PET-OMat-S+D3(BJ) (machine-learned potential) run on ReSTe (#216), +4.5% shear strain between [001] and [110] finished: strain energy = 8.250 meV per atom, τ_shear = 2.784 GPa
DFT (r2SCAN) run on CaCuP (#194), -0.75% biaxial strain in the (0001) plane finished: strain energy = 1.574 meV per atom, average of the two in-plane principal stresses (tension taken as positive) = -1.628 GPa
DFT (LDA) run on Mg5In (#189), -0.75% uniaxial strain along [0001] finished: strain energy = -0.018 meV per atom, σ (uniaxial, tension positive) = -0.223 GPa
PET-OMat-S+D3(BJ) (machine-learned potential) run on GeSiO4 (Cmmm), -1.5% biaxial strain in the (001) plane finished: strain energy = 5.527 meV per atom, average of the two in-plane principal stresses (tension taken as positive) = -7.022 GPa
DFT (PBE) run on ordered AgAl0.5In0.5Te2 (#82), +1.6% biaxial strain in the (001) plane, other dimensions held finished: strain energy = 4.072 meV per atom, average of the two in-plane principal stresses (tension taken as positive) = 1.271 GPa
WC run on BiSbSe3, sheet, +1.2% biaxial strain in its plane (remark: doubtful: it includes the strain energy of another functional's geometry) finished: strain energy = 2.030 meV per atom
SevenNet-0 (machine-learned potential) run on BaPbSn2O6 (P4/mmm), +1% uniaxial strain along [001], other dimensions held finished: strain energy = 1.126 meV per atom, σ (uniaxial, tension positive) = 2.471 GPa
MACE-MPA-0 (machine-learned potential) run on ordered Sc0.75Al0.25N (#47), +0.75% biaxial strain in the (100) plane finished: strain energy = 1.831 meV per atom, average of the two in-plane principal stresses (tension taken as positive) = 3.574 GPa
DFT (PBEsol) run on InSc2BN4 (#8), +0.75% biaxial strain in the (010) plane finished: strain energy = 0.968 meV per atom, average of the two in-plane principal stresses (tension taken as positive) = 1.722 GPa
DFT (PBEsol) run on ordered Sc0.5In0.5N (#6), -1.5% uniaxial strain along [100] finished: strain energy = 2.757 meV per atom, σ (uniaxial, tension positive) = -4.831 GPa
GFN1-xTB (tight binding) run on δ′-dititanium nitride, +1.6% biaxial strain in the (001) plane, other dimensions held finished: strain energy = 9.297 meV per atom, average of the two in-plane principal stresses (tension taken as positive) = 6.388 GPa
DFT (PBE) run on orthorhombic tridymite (silicon dioxide) (#20), -4.5% uniaxial strain along [010] finished: strain energy = 6.535 meV per atom, σ (uniaxial, tension positive) = -2.829 GPa
DFT (PBE) run on rutile titania (#136), +1.5% biaxial strain in the (001) plane finished: strain energy = 4.408 meV per atom, average of the two in-plane principal stresses (tension taken as positive) = 4.710 GPa
MACE-MPA-0 (machine-learned potential) run on PbSnSTe (#160), -1.5% biaxial strain in the (0001) plane finished: strain energy = 2.154 meV per atom, average of the two in-plane principal stresses (tension taken as positive) = -0.742 GPa
DFT (r2SCAN) run on HfWC2 (#166), +2.4% biaxial strain in the (11-20) plane (remark: doubtful) finished: strain energy = 25.71 meV per atom
CHGNet 0.3.0 (machine-learned potential) run on B3Al2Sb5 (I-4m2), -1% biaxial strain in the (001) plane (remark: doubtful: it relaxed to a cell whose proportions differ from the given one's by over 8%) finished: strain energy = 0.468 meV per atom, average of the two in-plane principal stresses (tension taken as positive) = -0.370 GPa
rev-vdW-DF2 run on ordered GeS0.25Se0.5Te0.25 (#6), +1% biaxial strain in the (001) plane finished: strain energy = 1.222 meV per atom, average of the two in-plane principal stresses (tension taken as positive) = 0.843 GPa
PET-OMat-S (machine-learned potential) run on Mo3Ru6Co (P3m1), -1.5% biaxial strain in the (0001) plane finished: strain energy = 10.16 meV per atom, average of the two in-plane principal stresses (tension taken as positive) = -7.948 GPa
rev-vdW-DF2 run on ScGe2SbTe5 (#156), +1% biaxial strain in the (0001) plane, other dimensions held finished: strain energy = 1.845 meV per atom, average of the two in-plane principal stresses (tension taken as positive) = 1.002 GPa
DFT (PBE) run on CePbAl2O6 (#155), -3.6% biaxial strain in the (0001) plane (remark: doubtful) finished: strain energy = 39.91 meV per atom
PET-MAD-S 1.6 (machine-learned potential) run on PbCdSSe (#156), -0.5% uniaxial strain along [11-20] finished: strain energy = 0.106 meV per atom, σ (uniaxial, tension positive) = -0.280 GPa
DFT (LDA) run on CaGaGeH (#156), +2% biaxial strain in the (0001) plane finished: strain energy = 7.399 meV per atom, average of the two in-plane principal stresses (tension taken as positive) = 3.463 GPa
DFT (r2SCAN) run on Pb2SnSeTe2 (#44), -1.6% biaxial strain in the (010) plane finished: strain energy = 5.423 meV per atom, average of the two in-plane principal stresses (tension taken as positive) = -1.751 GPa
PBE+D3(BJ) run on trigonal Te (P3121), +3% biaxial strain in the (0001) plane finished: strain energy = 7.058 meV per atom, average of the two in-plane principal stresses (tension taken as positive) = 1.115 GPa